{"formula": "the gas-phase protolysis Cu(dmap)2 + N2H4 → Cu(NH2NH)(dmap) + Hdmap", "case": "Hdmap: 1-dimethylamino-2-propanol, dmap: 1-dimethylamino-2-propoxide", "xc": "ωB97X-D3(BJ)", "r(Cu–N) for the bond formed in the first product [Å]": 1.90, "Mayer bond order between the newly bonded Cu and N atoms in the first product": 1.19, "partial atomic charge (Hirshfeld) on Cu in product 1 [e]": 0.51, "H-O distance (new bond, second product) [Å]": 0.97, "Mayer bond order between the newly bonded H and O atoms in the second product": 0.96}